[LAK on r²SCAN geometries] amorphous InZnO_x (In/Zn = 1/1), H atom (of a hydroxyl; nearest O at 0.973 and 2.19 Å; its O has In at 2.25 Å (which has 5 O), In at 2.31 Å (5 O), In at 2.50 Å (5 O)) at interstitial H (charge -1; as a hydroxyl; nearest metals In at 2.6 Å, Zn at 2.6 Å, In at 2.6 Å, Zn at 2.7 Å and In at 2.9 Å) (remark: such values missed their lab check, which had only other elements; a learned potential made the glass; it may ionize in a larger cell; metals trap two of the electrons, and in HSE06 such forms are almost never as stable as charge +1): quadrupole coupling C_Q of ²H = 0.278 MHz, field-gradient asymmetry η = 0.03
[r²SCAN+rVV10] B1 MgO, epitaxial (001) film fully strained on TiN, I4/mmm phase (remark: not checked against measurements; functionals give different space groups): mean bond length of Mg = 2.102 Å, shortest bond of Mg = 2.083 Å, effective coordination number of Mg = 6, largest displacement of Mg from its ideal site = 0.00 Å, largest displacement of O from its ideal site = 0.00 Å
[LAK on r²SCAN geometries] amorphous phase of In-Ga-Zn-O with 3:2:1 cation stoichiometry, O atom (neighbours In at 2.13 Å (which has 5 O), Zn at 2.15 Å (4 O), In at 2.17 Å (5 O), In at 2.18 Å (5 O); 2.94 Å from the defect) at an O vacancy holding one H (charge -1; as H on metal; the missing O was bonded to 3 In and 1 Ga; nearest metals Ga at 2.0 Å, In at 2.3 Å, In at 2.3 Å, In at 2.8 Å and Zn at 3.5 Å) (remark: such values missed their lab check; a learned potential made the glass; it may ionize in a larger cell; metals trap two of the electrons, and in HSE06 such forms are almost never as stable as charge +1; includes a lasting rearrangement of the glass): quadrupole coupling C_Q of ¹⁷O = 2.94 MHz, field-gradient asymmetry η = 0.13
[DFT-HSE06] MgO, Na_Mg, lowest formation energy configuration for each q (remark: not checked against measurements): relaxation volume (charge -1, Fermi level at the valence band top) = 5.6 Å³, relaxation volume (charge -1, Fermi level at the conduction band bottom) = -4.7 Å³, slope of the formation energy with tensile biaxial strain in the (001) plane (charge -1, Fermi level at the valence band top) = -79 meV/%, slope of the formation energy with tensile strain under uniaxial stress along [110] (charge -1, Fermi level at the valence band top) = -38 meV/%
[binary-encounter-Bethe (BEB) theory on Hartree-Fock orbitals with an ωB97M-V threshold] gaseous InCl2(NC4H8), name: dichloro(pyrrolidino)indium (remark: not checked against measurements): total electron-impact ionization cross section at 70 eV = 21.1 Å², total electron-impact ionization cross section at 100 eV = 20.7 Å², total electron-impact ionization cross section at 200 eV = 16.7 Å², total electron-impact ionization cross section at 500 eV = 9.94 Å², total electron-impact ionization cross section at 1000 eV = 6.07 Å²
[PBEsol ΔSCF on r²SCAN+rVV10 geometries] amorphous HfO2 with 6.7 OH per nm², O atom (bonded to Mo; accepting an H bond from O) of intact adsorbed MoO2Cl2, coverage 0.84 per nm² (remark: not checked against measurements; one small patch, and a learned potential made the glass; less sure, as electrons probably drifted into a level that the hole pulls down): core-level O 1s binding-energy shift (relative to O bonded to Mo in gaseous MoO2Cl2) = -2.81 eV
[DFT-r2SCAN] Σ9 (110)/(-7-78)[1-10] asymmetric tilt grain boundary in bcc Ta (remark: may depend on the cell's size): radius of the largest interstitial hole, to the nearest nucleus = 2.18 Å
[r²SCAN with half a core hole] am-In2O3, O atom (neighbours In at 2.06 Å (which has 6 O), In at 2.07 Å (5 O), In at 2.23 Å (6 O)), quenched structure 4, no defects, broadening of 1 eV, energy axis shifted so the ZnO peak matches experiment (remark: not checked against measurements; a learned potential made the glass): peak cross-section of the O K-edge absorption (1st of 2 peaks) = 1.21 Mb, peak cross-section of the O K-edge absorption (2nd of 2 peaks) = 0.88 Mb
[r²SCAN + one-dimensional multiphonon theory with HSE06 coupling] beta-Si3N4, As_N, 3-fold Si-coordinated N site, mean distance 1.74 Å, total magnetic moment 0 μB for q = -2 and 1 μB for q = -3 (remark: it has rearranged away from the named sites; one charge is never the lowest (negative U); the repulsion is overstated; such values missed their lab check badly, and real capture can be far faster): direct multiphonon capture cross-section at 300 K (electron capture at charge -2) = 5e-22 cm²
[DFT-PBEsol] the bcc W(110) / 7 atomic planes of N-terminated rock-salt TiN(111) / fcc Cu(111) junction, listed from the bottom up, matched at 10:9:12 surface cells, strained by up to 2.2%, each crystal's close-packed rows turned from the last one's by 0° then 29° (remark: the same calculation in r2SCAN missed its lab check; an idealized interface): work of adhesion (between the lower W and the TiN) = 5.78 J/m², work of adhesion (between the TiN and the upper Cu) = 2.41 J/m²
[DFT-HSE06] Si2N2O (space group Cmc21), Ti_Si, charge -2, spin 1, about C1 symmetry, nucleus: Si with 1 O at 1.64 Å and 3 N at 1.64 to 1.75 Å, 3.31 Å from the atom with the most spin (remark: this charge is never the stable one; the ground state is unsure): net spin on the atom (in its Voronoi cell) = 0.014 electrons, net s spin on the atom (in its PAW sphere) = 0.005 electrons, net p spin on the atom (in its PAW sphere) = 0.006 electrons, net d spin on the atom (in its PAW sphere) = 0.002 electrons
[r²SCAN+rVV10] scandium and tantalum co-doped HfO2, antipolar orthorhombic phase (Pbca), at 3.12% and 3.12% of cation sites, respectively, fully relaxed, single Hf30ScTaO64 SQS (remark: not checked against measurements): energy relative to the polar Pca21 phase = -19.6 meV per formula unit